crystal & symmetry & case & method & surface formation energy [J/m²] \\
\hline
ordered Na$_{0.75}$Li$_{0.25}$BaTeF & P-42m, no. 111 & (1 1 1)-oriented surface & r²SCAN+rVV10 & 0.56 \\